[RPA+rSE@PBEsol//r2SCAN+rVV10] SiMe3(NMe2) adsorbed on α-cristobalite SiO2(101) with 4.9 F per nm², coverage 0.61 per nm², intact (remark: not checked against measurements): adsorption energy (negative if bound) = -0.61 eV
[ωB97M-V//r2SCAN+rVV10] NMe3 adsorbed on hydroxylated monoclinic HfO2(-111), with 2.3 terminal OH and 2.3 bridging OH per nm², coverage 0.76 per nm², intact (remark: not checked against measurements): adsorption energy (negative if bound) = -1.52 eV
[r2SCAN+rVV10//rev-vdW-DF2] Ru(0001) with adsorbed Ru(CO)4 (remark: the same calculation in rev-vdW-DF2 missed its lab check; some starts fell apart, so it may be short-lived): adsorption energy (negative if bound) = -4.85 eV, formation energy (against Ru(s), CH4(g), H2O(g) and H2(g)) = 5.38 eV
[RPBE-D3//r2SCAN+rVV10] hexafluoroacetylacetone (enol) adsorbed on Si(100)-(2×1), with one Cl on each dimer atom, molecular adsorbate, areal density 0.85 nm⁻² (remark: not checked against measurements): adsorption energy (negative if bound) = -0.29 eV
[rev-vdW-DF2//r2SCAN+rVV10] SiMe3(NMe2) adsorbed on amorphous Si3N4 with 4.3 NH2 and 4.3 NH per nm², molecular adsorbate, areal density 0.86 nm⁻² (remark: not checked against measurements; one small patch, and a learned potential made the glass; the surface is metastable, as it has a lower form): adsorption energy (negative if bound) = -0.64 eV
[rev-vdW-DF2//r2SCAN+rVV10] SiH3(NiPr2)(ads) on surface-fluorinated α-phase Al2O3(0001) with 15.3 bridging F per 100 Å², molecular adsorbate, areal density 0.73 nm⁻² (remark: not checked against measurements): adsorption energy (negative if bound) = -0.39 eV